{"formula": "W₃Si₂", "sg": "P4/mbm, No. 127", "case": "(001) biaxial strain, ε = +2%", "xc": "hybrid DFT (HSE06)", "density of states within about 0.2 eV of the Fermi level [states/eV per atom]": 0.376, "energy relative to the unstrained cell [meV/atom]": 12.19, "mean in-plane stress, positive in tension [GPa]": 6.621}
{"formula": "In₃Y₄Fe₂", "sg": "P2/m, No. 10", "xc": "DFT (PBEsol)", "formation energy [eV/atom]": -0.36}